According to PBEsol, cesium tetraiodozincate (Cs₂ZnI₄) (P2₁/m) has a cell volume per atom of 45.2 A^3/atom.

According to PBEsol, Sc4N2Te3 (Pnma) (-3% uniaxial strain along [100]) has a total energy per atom referenced to zero strain of 5.164 meV/atom and a σ (uniaxial, tension positive) of -2.512 GPa.

At the LDA level, Au2MgZn (P4/mmm) shows a DOS within ~0.2 eV of EF of 0.249 states/eV per atom and an average vF of 12.58 10⁵ m/s.

At the r2SCAN level, SrAuAs (P-6m2) (+1.2% biaxial strain in the (0001) plane) shows a DOS within ~0.2 eV of EF of 0.168 states/eV per atom, an average vF of 3.783 10⁵ m/s, a total energy per atom referenced to zero strain of 3.894 meV/atom and a mean in-plane stress σ∥ (positive = tensile) of 2.090 GPa.

At the r2SCAN level, BaTaSbO₆ (P312) shows an E_f of -2.69 eV atom⁻¹.

According to LDA, hcp copper (P6₃/mmc) has a DOS within ~0.2 eV of EF of 0.322 states/eV per atom and an average vF of 9.983 10⁵ m/s.

According to HSE06, Sr3Al2In4 (C2/m) has a calculated bandgap of 0.00 eV.

At the mTASK level, Zr₃TaC₂N₂ (R3̄m) (+1% biaxial strain in the (0001) plane) shows a DOS within ~0.2 eV of EF of 0.268 states/eV per atom.

At the MACE-MPA-0 (machine-learned potential) level, Cu₂CdSnSeTe₃ (Cm) (-3% uniaxial strain along [100], other dimensions held) shows a total energy per atom referenced to zero strain of 5.799 meV/atom and a σ (uniaxial, tension positive) of -2.112 GPa.

At the LDA level, CuZnO₂ (copper zinc oxide) (I4₁/amd) (remark: doubtful: it includes the strain energy of another functional's geometry) shows an E_f of -1.16 eV atom⁻¹.

At the SG4 level, intermetallic NbW₅Mo (Fmm2) shows a DOS within ~0.2 eV of EF of 0.423 states/eV per atom.

According to r2SCAN, 3R-YCuO₂ (+3% biaxial strain in the (0001) plane) (remark: doubtful) has a hole effective mass mh* harmonically averaged over directions of 1.702 mₑ.

According to HSE06+D3(BJ), TaPt₂Se₃Te₃ (Cm) has a calculated bandgap of 0.00 eV.

At the optB88-vdW level, rutile magnesium fluoride (P4₂/mnm) (-3% biaxial strain in the (001) plane, other dimensions held) (remark: doubtful: the differences between the cells may be largely numerical noise or rounding) shows a minimum optical phonon frequency ω_min at the Γ point (imaginary modes negative) of -63.26 cm^-1.

At the AM05 level, LaPt2SbAs (P4/nmm) (remark: doubtful: it includes the strain energy of another functional's geometry) shows an E_f of -0.95 eV atom⁻¹.

According to SevenNet-l3i5 (machine-learned potential), BeMn₃Te₄ (beryllium manganese telluride) (P4̄m2) (+0.75% uniaxial strain along [110]) has a cell volume per atom of 29.8 A^3/atom.

According to TASK, CdGeTe₂ (P4/mmm) has a DOS within ~0.2 eV of EF of 0.141 states/eV per atom.

At the CHGNet 0.3.0 (machine-learned potential) level, Ta₂AlC MAX phase (P6₃/mmc) shows a cell volume per atom of 14.5 A^3/atom.

According to PBEsol, CaPb₂O₅ (calcium lead oxide) (P1̄) has an effective mass of electrons of 0.32 mₑ.

At the PBEsol level, mercuric fluoride (HgF₂) (Pnma) shows a Voigt–Reuss–Hill shear modulus of 16.89 GPa, a VRH Young's modulus of 46.91 GPa, a Poisson's ratio (Voigt–Reuss–Hill average) of 0.389, a polycrystalline P-wave velocity of 3.027 km s⁻¹, a polycrystalline shear wave velocity of 1.291 km s⁻¹ and a Debye temperature (elastic) of 184.6 K.

According to TASK, CH₃Cl (P2₁/c) (at 4 GPa) has a hole effective mass mh* harmonically averaged over directions of 1.918 mₑ.

At the r2SCAN level, InSc3N4 (R3m) shows an effective mass of electrons of 0.32 mₑ.

At the MACE-MPA-0 (machine-learned potential) level, HfTiNi₂Cu₂In₂ (I4̄) shows a cell volume per atom of 16.1 A^3/atom.

According to r²SCAN+rVV10, Pb₂HgO₂Cl₂ (C2/m) (+2.4% biaxial strain in the (010) plane) has a calculated lowest direct band-gap energy E_dir of 3.047 eV.